DFT results

Within revPBE+D3(BJ), orthorhombic ordered Mg0.5Zn0.5O (Pmn21, No. 31) is found to have an atomic volume of 12.0 Å3/atom.

Within DFT-PBEsol, tetragonal RuNiAl2 (P4/mmm, No. 123) is found to have an atomic volume of 12.5 Å3/atom.